Calculated properties

formula; case; functional; remark; result
SiO2 on Si(001) (model 2); "Si atom (bonded to 1 O at 1.64 Å and 3 Si at 2.44 to 2.48 Å; 1.4 Å from the defect's centre; 1.3 Å into the Si from the interface) at an O vacancy (charge 0; 0.9 Å into the Si from the interface) in a stack"; r2SCAN ΔSCF on HSE06 geometries; "atoms' shifts narrowly missed their lab check; one small model of the interface; the frozen core made Si's shifts 12% too large in test molecules"; ΔBE(Si 2p) vs. the interior mean of defect-free Si 1.19 eV
diamond cubic Si; substitutional Ge dopant next to a substitutional N dopant, charge +1, atom: Si with 1 N at 1.97 Å and 3 Si at 2.40 to 2.42 Å, 2.0 Å from the defect; r2SCAN ΔSCF; "such values missed their lab check; one k-point can split like atoms by about 0.3 eV; the frozen core may make Si's shifts 10 to 20% too large"; "Si 2p core-level binding energy shift from the defect-free crystal 1.39 eV; Si 2p initial-state CLS vs. defect-free bulk 1.39 eV; final-state term of the Si 2p CLS (referenced to the defect-free bulk) 0.00 eV"